| compound | symmetry | case | theory | remark | result |
|---|---|---|---|---|---|
| cation–anion co-doped tetragonal Hf<sub>0.5</sub>Zr<sub>0.5</sub>O<sub>2</sub> (P42/nmc) with Ga on 6.25% of cation sites and F on 3.12% of anion sites | - | stress-free, Hf<sub>15</sub>Zr<sub>15</sub>Ga<sub>2</sub>O<sub>62</sub>F<sub>2</sub> SQS supercell, one configuration | r²SCAN+rVV10 | this method missed its lab check | energy relative to the polar orthorhombic Pca2_1 phase 29.2 meV per formula unit |
| Mo4 cluster on Mo(110) | - | most stable structure that is 3D or stands on the surface | r²SCAN+rVV10 | - | closest Mo···Mo contact within the cluster 2.32 angstrom; shortest distance to a surface Mo atom 2.50 angstrom; q<sub>B</sub>(cluster) 0.10 e; Σm_Hirshfeld over the cluster atoms (spin only) 0.0 μB; adhesion energy of the cluster to the support, without cluster relaxation energy (positive = attractive) 13.24 eV |
| Ca–Os pair (neutral atoms, isolated) | - | lowest electronic state found, head-on collision, vs. center-of-mass energy | scalar-relativistic r²SCAN | not checked against measurements | minimum internuclear distance at a collision energy of 300 eV 0.843 angstrom; minimum internuclear distance at a collision energy of 1000 eV 0.619 angstrom; minimum internuclear distance at a collision energy of 3000 eV 0.4396 angstrom |
| underdense amorphous InGaZnO<sub>4</sub> of density 5.24 g/cm³ | - | Zn atom (bonded to 4 O; 2.40 Å from the defect) at interstitial H (charge +1; as a hydroxyl; nearest metals Zn at 2.4 Å, In at 2.6 Å, Zn at 2.6 Å, Zn at 2.8 Å and In at 2.9 Å) | HSE06 on r²SCAN geometries | such values missed their lab check; a learned potential made the glass | ⁶⁷Zn C_Q -29.2 MHz |
| amorphous oxide with a metal composition of In:Ga:Zn = 1:1:2 | - | Zn atom (bonded to 4 O; to 5 O without the defect; 2.42 Å from the defect) at interstitial H (charge -1; as a hydroxyl; nearest metals Zn at 2.4 Å, Zn at 2.4 Å, Zn at 2.5 Å, Ga at 2.8 Å and In at 3.0 Å) | r2SCAN | not checked against measurements; a learned potential made the glass; it may ionize in a larger cell; metals trap two of the electrons, and in HSE06 such forms are almost never as stable as charge +1; without the cell's charged background, about 0.2 eV higher per unit of positive charge; with the core hole its sign may differ | Zn 1s XPS binding energy shift (initial-state approximation) referenced to the mean of all Zn sites in the defect-free film 0.52 eV; Zn 1s BE shift (initial state only, same atom, defective minus pristine) 0.34 eV |
| reaction N2H4* → 2 NH2* on Ru(0001) precovered with 1.3 (EtCp) per nm² | - | surface cell area 1.59 nm² | RPBE//rev-vdW-DF2 | - | forward activation barrier from the adsorbed reactant 0.45 eV; reverse reaction barrier with respect to separately adsorbed products 2.53 eV |
| α-cristobalite SiO<sub>2</sub>(101) slab terminated by 4.9 single Si–OH groups per nm² of surface | - | etch step (*NH)2(*O)SiF + H2O(g) → (*NH)2SiF(OH) + *OH (H2O breaking the Si-O back bond; NH in place of two of the site's O neighbours), 1.63 nm² surface cell | HSE06-D3(BJ)//r²SCAN+rVV10 with a CCSD(T) cluster correction | r2SCAN+rVV10 missed its lab check on barriers | reaction barrier measured from the adsorbed initial state 2.16 eV; TS energy relative to isolated reactants 1.51 eV; reverse activation energy 1.22 eV |
| (0001)-oriented α-Al<sub>2</sub>O<sub>3</sub> with its surface hydroxylated to 15.3 bridging OH per nm² | - | S atom (bonded to O of the surface; accepting 2 H bonds from O) of adsorbed atomic S, 0.73 nm⁻² coverage | HSE06 ΔSCF on r²SCAN+rVV10 geometries | not checked against measurements; less sure, as electrons probably drifted into a level that the hole pulls down | ΔE<sub>B</sub>(S 2p3/2) relative to S bound to 2 H in H<sub>2</sub>S(g) -3.86 eV |
| aqueous-phase conversion of [TeO<sub>2</sub>(OH)(H<sub>2</sub>O)]⁻ to [TeO<sub>2</sub>(OH)<sub>2</sub>]²⁻ with release of H⁺ | - | - | r²SCAN-D4/SMD//B3LYP-D4 with 12 explicit outer waters | the same calculation in ωB97M-V/SMD missed its lab check; the method's mean absolute error on like measurements is 2.6 log units | acid dissociation constant (pKa) at 25 °C 10.1 |
| clean W(110) | - | reaction Hf(NMe2)4 → C8H23HfN4* + H* (by C-H scission; Hf(NMe2)4 = tetrakis(dimethylamido)hafnium) at a full inhibitor layer of ethanethiol (bound by EtSH → C2H5S* + ½ H2; 6.1 per nm²), less one molecule per cell,, 1.48 nm² supercell | r²SCAN+rVV10 | not checked against measurements; the inhibitors move aside, over an unknown barrier | E<sub>TS</sub> relative to the separated reactants 0.30 eV; energy barrier with respect to the adsorbed state 0.99 eV; transition-state energy difference between the inhibited and uninhibited surfaces (inhibited − uninhibited, each at its best site) 3.92 eV; energy of the adsorbed products relative to the separated reactants -0.80 eV |
| oxygen vacancy in TaN(001)/a-SiO<sub>2</sub>/TaN(001) stack with 4.0 extra O atoms per nm² | - | in a-SiO<sub>2</sub>, 8.0 Å from the outermost atomic plane of the electrode at interface 2, coordinated by 2 Si, 8.0×10¹³ cm⁻² | r2SCAN | one site in one model; unstable Bader basins | defect-to-electrode electron transfer (Bader charge analysis) 0.01 |
| removal of SiH<sub>3</sub> from gaseous Ge(SiH<sub>3</sub>)<sub>3</sub> to leave Ge(SiH<sub>3</sub>)<sub>2</sub> | - | - | r²SCAN-D4//ωB97X-D3(BJ) | not checked against measurements | D_0 2.43 eV |
| amorphous HfO<sub>2</sub> with 6.7×10¹⁴ OH/cm² | - | reaction O-[C3H7Cl2Si]* + Hf(NMe2)4 → O-Hf(NMe2)3* + [C3H7Cl2Si]NMe2* (Hf(NMe2)4 = tetrakis(dimethylamido)hafnium) at a full inhibitor layer of trichloro(propyl)silane (bound by Si(nPr)Cl3 + H* → SiC3H7Cl2* + HCl; 2.5 per nm²), A = 1.19 nm², P = 10 Pa | transition-state theory on optB88-vdW//r²SCAN+rVV10 | not checked against measurements; one patch of a glass that a learned potential made; other bonds change too; with estimated vibrations | log10 of the site-normalized net reaction rate in s⁻¹ at 150 °C, with competing channels neglected -25.1; log10 of the site-normalized net reaction rate in s⁻¹ at 250 °C, with competing channels neglected -21.6; log10 of the site-normalized net reaction rate in s⁻¹ at 350 °C, with competing channels neglected -19.4 |
| gas-phase dissociative ionization e⁻ + GaCp → Ga + Cp⁺ + 2 e⁻ | - | - | r²SCAN-D4//ωB97X-D3(BJ) | not checked against measurements | thermodynamic threshold energy at 0 K 11.78 eV |
| Si | - | Al<sub>Si</sub>, in the q = -1 charge state | r2SCAN | - | Al self-force constant (same in all directions) 11.8 eV/Å² |
| additional F atom in a-Ta<sub>36</sub>Si<sub>14</sub>N<sub>50</sub> | - | avg. over cells, w/o ZPE | r2SCAN | not checked against measurements; a cell of the glass isn't fully settled; a learned potential made the glass | solution energy per atom at the most stable site relative to F<sub>2</sub> gas -4.09 eV |
| RuAl(001)/BaTiO<sub>3</sub>(001)/RuAl(001) capacitor (P4mm film, Ru-terminated electrodes) under short-circuit boundary conditions | - | film: 17 cation layers, termination: BaO, electrodes: RuAl (CsCl prototype) strained to the film, model: abrupt single-domain, layer order: interface to interface in the direction of P | r²SCAN+rVV10 | not checked against measurements; the electrode is strained by up to 5.9% | average atoms-in-molecules (AIM) charge per cation in cation layer 13 1.56 e; average atoms-in-molecules (AIM) charge per cation in cation layer 14 2.29 e; average atoms-in-molecules (AIM) charge per cation in cation layer 15 1.56 e; average atoms-in-molecules (AIM) charge per cation in cation layer 16 2.26 e; average atoms-in-molecules (AIM) charge per cation in cation layer 17 1.42 e |
| reaction AsH(SiH<sub>3</sub>)(g) + e⁻ → AsH(g) + SiH<sub>3</sub>⁻(g) | - | - | PBE0-D3(BJ)//ωB97X-D3(BJ) | not checked against measurements | thermodynamic threshold energy at 0 K 1.28 eV |
| tetragonal (P42/nmc) HfO<sub>2</sub> co-doped with 6.25 at.% Ba and 6.25 at.% Mo (cation basis) | - | stress-free, Hf<sub>28</sub>Ba<sub>2</sub>Mo<sub>2</sub>O<sub>64</sub> SQS supercell, one configuration | r²SCAN+rVV10 | the tetragonal cell is distorted, and is tetragonal only on average | mass density 9.833 g/cc; effective polar phonon wavenumber 230 cm⁻¹ |
| gas-phase dissociation Mo(iPr)Cl5⁺ (rearranged) → MoCl5 + iPr⁺ | - | - | ωB97M-V//ωB97X-D3(BJ) | not checked against measurements | 0 K dissociation energy 1.13 eV |
| scission of SiCl2CH2CHCH2* into SiClCH2CHCH2* and Cl* on the (100) face of the δ phase of Ni2Si terminated by Ni (axes b < a < c) | - | - | r²SCAN+rVV10//rev-vdW-DF2 | not checked against measurements | ΔE of reaction with adsorbates at infinite separation 0.01 eV |
| gas-phase dissociative ionization e⁻ + Zn(nPr) → Zn⁺ + nPr + 2 e⁻ | - | - | CCSD(T)//ωB97X-D3(BJ) | not checked against measurements | thermodynamic threshold energy at 0 K 9.96 eV |
| gas-phase dissociative ionization e⁻ + ZnCl2(NMe3) → ZnCl(NMe3) + Cl⁺ + 2 e⁻ | - | - | r²SCAN-D4//ωB97X-D3(BJ) | not checked against measurements | thermodynamic threshold energy at 0 K 17.66 eV |
| Cu | #225 | substrate-free layer, 5.06 nm thick, parallel to the (110) plane, number of atomic layers N = 40 | RPBE on rescaled r²SCAN geometries | not checked against measurements | excess energy with respect to bulk at 0 K 0.038 eV/atom; excess energy normalized by the nominal surface area at 0 K 1.29 J m-2 |